Calculated properties

Formula	Symmetry	Theory	ΔE_f [eV atom⁻¹]
Sr₅Sb₄O₁₅	P-3m1, no. 164	PBEsol	-2.19
ordered Mg₀.₅Zn₀.₅O	P-4m2, no. 115	r2SCAN	-2.23